Simulation summary

## Pt(111)/a-ZrO2/Pt(111), model's only O atom bonded to five Zr in the amorphous ZrO2 in a stack
PBEsol on r2SCAN geometries results
remark: atoms' shifts narrowly missed their lab check; one small model of the interface; the shift's zero is unsure by a few tenths of an eV
initial-state O 1s binding-energy shift (relative to the mean line 3 to 5.5 Å from the metal in the amorphous ZrO2): -0.15 eV

## W (Im-3m), (833) surface, unreconstructed, vicinal to (211)
RPBE on rescaled PBEsol geometries results
remark: not checked against measurements
specific surface energy: 3.5 J m-2
observed: W (Im-3m): mean surface energy = 2.9 J/m²